Compound	Symmetry	Theory	Result
BaTh₂ZnP₄	No. 63	r2SCAN+rVV10	formation energy -1.38 eV per atom
Ca₂La₂Mg₃	No. 65	r2SCAN	resistivity times mean free path along worst axis 63.4 ×10⁻¹⁶ Ω m²